bare Pt(111), H2 adsorbed on a full inhibitor layer of 3-hexyne (bound by hexyne → C6H9* + ½ H2; 3.0 per nm²), 1.67 nm² cell, gas at 10 Pa by transition-state theory on rev-vdW-DF2//r2SCAN+rVV10 (remark: r2SCAN+rVV10 missed its lab check on layers' densities and losses) => log10(θ) at adsorption-desorption equilibrium for the intact molecule, 250 °C, reactions ignored -7.1
dimerized Si(100)-(2×1) surface saturated with one H atom per dimer atom, bis(acetylacetonato)dioxomolybdenum adsorbed, cell footprint 2.36 nm², gas pressure set to 10 Pa by transition-state theory on r2SCAN+rVV10 (remark: not checked against measurements) => log10(θ) at adsorption-desorption equilibrium for the intact molecule, 250 °C, reactions ignored -7.2
bare cubic TaN(100), distorted, (cyclopentadienyl)tris(dimethylamido)hafnium adsorbed, in-plane cell area 1.54 nm² by rev-vdW-DF2//r2SCAN+rVV10 (remark: not checked against measurements; a structure isn't fully relaxed; includes a rearrangement of the surface; its electronic state is in doubt; the ideal slab's distortion is peculiar to this cell) => adsorption energy for molecular (undissociated) adsorption, negative if favorable -2.84 eV
chlorinated monoclinic HfO2(-111), with 2.3 terminal Cl and 6.9 bridging Cl per nm², reaction Cl* + Hf(NEtMe)4 → NEtMe* + HfCl(NEtMe)3 (Hf(NEtMe)4 = tetrakis(ethylmethylamido)hafnium), 1.31 nm² cell by rev-vdW-DF2//r2SCAN+rVV10 (remark: r2SCAN+rVV10 missed its lab check on barriers; includes the strain of a crowded layer) => transition-state energy relative to the adsorbed state 1.54 eV, transition-state energy referenced to the reactants at infinite separation 0.81 eV
bare Mo(110) versus amorphous Si2N2O with 1.7 NH2, 3.4 OH and 3.4 NH per nm², initial uptake of MoCl5 with no inhibitor, precursor at 10 Pa by transition-state theory on rev-vdW-DF2//r2SCAN+rVV10 (no better than guessing on published processes) (remark: this method missed its lab check on sticking probabilities; first steps on ideal surfaces, not a film's selectivity; one patch of a glass that a learned potential made; the slab has a lower form; this approach missed its lab check on selectivity; uptake on Mo(110) may be too high) => base-10 logarithm of the uptake rate on Mo(110) relative to Si$_{2}$N$_{2}$O at 250 °C 0.0, base-10 logarithm of the uptake rate on Mo(110) relative to Si$_{2}$N$_{2}$O at 400 °C 0.1, base-10 logarithm of the uptake rate on Mo(110) relative to Si$_{2}$N$_{2}$O at 550 °C 0.4
amorphous Si$_{3}$N$_{4}$ with 4.3×10¹⁴ cm⁻² NH$_{2}$ and 4.3×10¹⁴ cm⁻² NH, reaction N-H* + Ru(tmm)(CO)3 → N-Ru(CO)3(tmm·H)* (Ru(tmm)(CO)3 = tricarbonyl(trimethylenemethane)ruthenium) at a full inhibitor layer of pinacolborane (bound by HBpin + H* → BC6H12O2* + H2; 1.7 per nm²), cell footprint 1.16 nm², gas pressure set to 10 Pa by transition-state theory on HSE06-D3(BJ)//r2SCAN+rVV10 (remark: not checked against measurements; its edge-sharing tetrahedra may be unusually reactive; one patch of a glass that a learned potential made; the product can fall back, so it assumes a further step that takes 1 s; the slab has a lower form; with estimated vibrations) => common logarithm of the net per-site reaction rate in s⁻¹ at 150 °C, competition from other reactions ignored -17.5, common logarithm of the net per-site reaction rate in s⁻¹ at 250 °C, competition from other reactions ignored -16.8, common logarithm of the net per-site reaction rate in s⁻¹ at 350 °C, competition from other reactions ignored -16.2
amorphous Al$_{2}$O$_{3}$ surface with an OH density of 7.2 nm⁻², reaction MoCl5 → MoCl4* + Cl* at a full inhibitor layer of 1,2-ethanedithiol (bound by ethanedithiol + OH* → C2H5S2* + H2O; 2.7 per nm²), in-plane cell area 1.11 nm² by optB88-vdW//r2SCAN+rVV10 (remark: not checked against measurements; one patch of a glass that a learned potential made; the slab has a lower form) => ΔE$_{r}$ for forming the adsorbed products from the non-interacting reactants -0.53 eV
bare W(110), reaction SiH(NMe2)3 → Si(NMe2)3* + H* (SiH(NMe2)3 = tris(dimethylamino)silane) at a full inhibitor layer of butanethiol (bound by BuSH → C4H9S* + ½ H2; 6.1 per nm²), less one molecule per cell,, 1.48 nm² cell, gas at 10 Pa by transition-state theory on optB88-vdW//r2SCAN+rVV10 (remark: not checked against measurements; from a constrained structure, not a true saddle; the final products' energy is unknown; the inhibitors move aside, over an unknown barrier; the reference layer relaxed to a lower form; with estimated vibrations) => common logarithm of the net per-site reaction rate in s⁻¹ at 150 °C, competition from other reactions ignored -47.5, common logarithm of the net per-site reaction rate in s⁻¹ at 250 °C, competition from other reactions ignored -39.2, common logarithm of the net per-site reaction rate in s⁻¹ at 350 °C, competition from other reactions ignored -33.6
bare copper(111) versus amorphous SiO$_{2}$, OH coverage 4.1 nm⁻², initial uptake of trihydrido(trimethylamine)aluminium with no inhibitor, precursor pressure of 10 Pa by transition-state theory on rev-vdW-DF2//r2SCAN+rVV10 (no better than guessing on published processes) (remark: this method missed its lab check on sticking probabilities; first steps on ideal surfaces, not a film's selectivity; one patch of a glass that a learned potential made; the slab has a lower form; this approach missed its lab check on selectivity; uptake on Cu(111) may be too high) => base-10 logarithm of the uptake rate on Cu(111) relative to SiO$_{2}$ at 150 °C 0.0, base-10 logarithm of the uptake rate on Cu(111) relative to SiO$_{2}$ at 250 °C 0.0, base-10 logarithm of the uptake rate on Cu(111) relative to SiO$_{2}$ at 350 °C 0.2
clean cobalt (0001) surface, reaction Hf(NMe2)4 → C8H23HfN4* + H* (by C-H scission; Hf(NMe2)4 = tetrakis(dimethylamido)hafnium) at a full inhibitor layer of butylphosphonic acid (bound by BuPO3H2 → PC4H10O3* + ½ H2; 5.4 per nm²), less one molecule per cell,, cell footprint 1.47 nm², gas pressure set to 10 Pa by transition-state theory on optB88-vdW//r2SCAN+rVV10 (remark: not checked against measurements; from a constrained structure, not a true saddle; the final products' energy is unknown; with estimated vibrations) => common logarithm of the net per-site reaction rate in s⁻¹ at 150 °C, competition from other reactions ignored -46.8, common logarithm of the net per-site reaction rate in s⁻¹ at 250 °C, competition from other reactions ignored -38.9, common logarithm of the net per-site reaction rate in s⁻¹ at 350 °C, competition from other reactions ignored -33.5
amorphous MoO$_{3}$ with 4.1 × 10¹⁴ OH/cm² (model of Mo native oxide), bis(ethylcyclopentadienyl)ruthenium adsorbed on a full inhibitor layer of pyridine (bound by pyridine → C5H4N* + H*; 2.0 per nm²), less one molecule per cell,, in-plane cell area 1.46 nm² by r2SCAN+rVV10 (remark: not checked against measurements; one patch of a glass that a learned potential made) => adsorption energy for molecular (undissociated) adsorption, negative if favorable -0.98 eV
amorphous TiO2 with 4.1 OH per nm², carrying the product of Ru(acac)2(CO)2 → Ru(acac)2(CO)* + CO, H2 adsorbed, in-plane cell area 1.46 nm² by rev-vdW-DF2//r2SCAN+rVV10 (remark: not checked against measurements; one patch of a glass that a learned potential made) => adsorption energy for molecular (undissociated) adsorption, negative if favorable -0.08 eV
TiN(111), with a full layer of O in the places of the next N, and H on one O in three, reaction O-H* + Ru(cymene)(chd) → O-Ru(cymene)(chd·H)* (Ru(cymene)(chd) = (1,3-cyclohexadiene)(p-cymene)ruthenium), 0.93 nm² cell, gas at 10 Pa by transition-state theory on r2SCAN+rVV10 (remark: this method missed its lab check on sticking probabilities; a higher saddle may lie on the way; crowded by its periodic images; the product can fall back, so it assumes a further step that takes 1 s) => common logarithm of the net per-site reaction rate in s⁻¹ at 150 °C, competition from other reactions ignored -7.3, common logarithm of the net per-site reaction rate in s⁻¹ at 250 °C, competition from other reactions ignored -8.2, common logarithm of the net per-site reaction rate in s⁻¹ at 350 °C, competition from other reactions ignored -9.3, common logarithm of the net per-site reaction rate in s⁻¹ at 450 °C, competition from other reactions ignored -10.1
amorphous SiO$_{2}$ surface with an OH density of 4.1 nm⁻², reaction O-H* + ZrCp(NMe2)3 → O-Zr(C5H5)(NMe2)2* + HNMe2 (ZrCp(NMe2)3 = (cyclopentadienyl)tris(dimethylamido)zirconium) at a full inhibitor layer of (dimethylamino)trimethylsilane (bound by SiMe3(NMe2) + H* → SiC3H9* + C2H7N; 2.8 per nm²), less one molecule per cell,, in-plane cell area 1.45 nm² by ωB97M-V//r2SCAN+rVV10 (remark: not checked against measurements; an unconfirmed saddle; one patch of a glass that a learned potential made; the slab has a lower form) => transition-state energy referenced to the reactants at infinite separation -0.68 eV, transition-state energy relative to the adsorbed state 0.15 eV
clean copper (111) surface, reaction Ru(acac)2(CO)2 → C12H13O6Ru* + H* (by C-H scission; Ru(acac)2(CO)2 = bis(acetylacetonato)dicarbonylruthenium), cell footprint 1.48 nm², gas pressure set to 10 Pa by transition-state theory on rev-vdW-DF2//r2SCAN+rVV10 (remark: this method missed its lab check on sticking probabilities; assumes that the H is carried off; the adsorbed molecule has a nearly broken bond; with estimated vibrations) => common logarithm of the net per-site reaction rate in s⁻¹ at 150 °C, competition from other reactions ignored -7.0, common logarithm of the net per-site reaction rate in s⁻¹ at 250 °C, competition from other reactions ignored -6.0, common logarithm of the net per-site reaction rate in s⁻¹ at 350 °C, competition from other reactions ignored -5.4, common logarithm of the net per-site reaction rate in s⁻¹ at 450 °C, competition from other reactions ignored -4.9
model Ru native oxide: disordered RuO$_{2}$ overlayer on Ru(0001), 3.8 OH per nm², reaction O-H* + HfCpCl3 → O-Hf(C5H5)Cl2* + HCl (HfCpCl3 = trichloro(cyclopentadienyl)hafnium), in-plane cell area 1.57 nm² by r2SCAN+rVV10 (remark: one patch of a glass that a learned potential made; other bonds change too) => length of the new Hf-O bond in the product 2.13 Å
wurtzite CoO(0001) with 5.7 bridging OH per nm² (a model of cobalt's native oxide), carrying the product of O-H* + Mo(NMe2)4 → O-Mo(NMe2)3* + HNMe2, reaction Mo(NMe2)3* + H2 → MoH(NMe2)2* + HNMe2, in-plane cell area 1.40 nm² by r2SCAN+rVV10 (remark: the precursor's own reaction is doubtful; the reference surface relaxed to a lower form) => net Bader charge of the reacting Co atom at the TS 1.16 e, net Bader charge of the reacting Mo atom at the TS 2.29 e, net Bader charge of the reacting N atom at the TS -1.14 e
bare Ru(0001), reaction C8H20NSi* + H2O → SiMe2(nBu)(NMe2) + OH* at a full inhibitor layer of butyl(dimethylamino)dimethylsilane (bound by SiMe2(nBu)(NMe2) → SiC8H20N* + ½ H2; 1.9 per nm²), 1.57 nm² cell by rev-vdW-DF2//r2SCAN+rVV10 (remark: r2SCAN+rVV10 missed its lab check on layers' densities and losses) => transition-state energy relative to the adsorbed state 0.90 eV, transition-state energy referenced to the reactants at infinite separation 0.63 eV, ΔE$_{r}$ for forming the adsorbed products from the non-interacting reactants -0.07 eV, overall reaction energy, separated reactants to separated products 0.85 eV, E$_{des}$ of the gaseous product 0.92 eV
clean molybdenum (110) surface, AlCl3 adsorbed on a full inhibitor layer of (dimethylamino)trimethylsilane (bound by SiMe3(NMe2) → SiC5H14N* + ½ H2; 2.0 per nm²), less one molecule per cell,, in-plane cell area 1.54 nm² by r2SCAN+rVV10 => nearest-neighbor distance from the molecule's Al to surface Mo 2.64 Å, nearest-neighbor distance from the molecule's Cl to surface Mo 2.59 Å, vertical position of the precursor's Al atom relative to the topmost non-hydrogen atom of the unperturbed layer, positive above -2.4 Å, Bader charge of the adsorbate -0.76 e
hydroxylated hexagonal La$_{2}$O$_{3}$(0001) slab with a surface OH concentration of 10.0 nm⁻², reaction O-H* + Hf(NMe2)4 → O-Hf(NMe2)3* + HNMe2 (Hf(NMe2)4 = tetrakis(dimethylamido)hafnium) at a full inhibitor layer of aniline (bound by aniline + OH* → C6H6N* + H2O; 3.3 per nm²), cell footprint 1.20 nm², gas pressure set to 10 Pa by transition-state theory on rev-vdW-DF2//r2SCAN+rVV10 (remark: not checked against measurements; a higher saddle may lie on the way; a product has no bond to the surface, and might desorb; a surface atom is drawn up, over an unknown barrier; an unconfirmed saddle; the separated products may be too high; the slab has a lower form; the surface has many forms, and lower ones may exist; with estimated vibrations) => common logarithm of the net per-site reaction rate in s⁻¹ at 150 °C, competition from other reactions ignored -26.3, common logarithm of the net per-site reaction rate in s⁻¹ at 250 °C, competition from other reactions ignored -22.8, common logarithm of the net per-site reaction rate in s⁻¹ at 350 °C, competition from other reactions ignored -20.4
(0001) face of 4H-SiC with a single hydrogen atom on every outermost silicon, reaction Si-H* + Hf(NEtMe)4 → Si-NEtMe* + HfH(NEtMe)3 (Hf(NEtMe)4 = tetrakis(ethylmethylamido)hafnium), in-plane cell area 1.56 nm² by r2SCAN+rVV10 (remark: on the hexagonally stacked one of this polytype's two terraces) => net Bader charge of the reacting Si atom at the TS 2.80 e, net Bader charge of the reacting H atom at the TS -0.70 e, net Bader charge of the reacting Hf atom at the TS 2.42 e, net Bader charge of the reacting N atom at the TS -1.31 e